Formula; Space group; System; Functional; Ionization energy [eV]; measured
14H-silicon carbide(11-20) slab; -; top layer SiC, then SiC, from the bulk band edges; DFT-r2SCAN; 6.13; SiC (phase not stated): ionisation energy 6.5 eV (approximate value)
Rb₅GeP₃(001) slab; Pnma, No. 62; top layer Rb, then P, from the bulk band edges; r²SCAN+rVV10; 2.14; -
Cs2SiAs2; Ibam; (130) surface, ending in Cs over As and CsAs, from the bulk band edges; r²SCAN+rVV10; 1.85; -
Ca₂VO₄(111) slab; Pbam, No. 55; top layer 2 O, then CaO, from the bulk band edges; DFT-HSE06; 4.90; -
NaNpO₂(CO₃); Pmn2₁, No. 31; (110) facet, top layer O, then half a layer of Np₂O₄, C, O and O, from the bulk band edges; DFT-r2SCAN; 5.24; -
C12H16AgBF4N4O2; P-4; (110) surface, ending in F over HF, AgB, F (out of HF) and N, from the bulk band edges; DFT-HSE06; 8.63; -
CsBa2Cr2F11; I4/mmm; (001) surface, ending in Cr over 4 F, from the bulk band edges; r²SCAN+U; 6.72; -
La₃Mn₂Sb₃O₁₄(10-14) slab; R-3m, No. 166; top layer half a layer of O, then 2 O and LaMn₂Sb, from the bulk band edges; DFT-HSE06; 5.55; -
Al2SbAs; P-4m2; (112) surface, ending in Al over AlSbAs, from the bulk band edges; r²SCAN+rVV10; 5.16; -
CdZn₃Se₄(001) slab; Amm2, No. 38; top layer half a layer of Zn, then Se, from the bulk band edges; DFT-HSE06; 5.93; -
ZrMoO5; C2/c; (001) surface, ending in half a plane of Zr over O, from the bulk band edges; DFT-HSE06; 8.88; -
SnMoF₅(110) slab; C2/c, No. 15; top layer Sn, then 2 F, from the bulk band edges; r²SCAN+U; 5.73; -
GaAlO₃(0001) slab; R32, No. 155; top layer Al, then 3 O, from the bulk band edges; DFT-r2SCAN; 6.65; -
B20 ruthenium monosilicide(100) slab; -; top layer Ru, then Si, from the bulk band edges; DFT-r2SCAN; 4.71; -
ScAl₇N₈(001) slab; Cm, No. 8; top layer Al₂N, then N, from the bulk band edges; DFT-r2SCAN; 6.45; -
Mg2Cd2Te3Se; C2; (11-1) surface, ending in MgCdTeSe over CdTe, from the bulk band edges; r²SCAN+rVV10; 5.94; -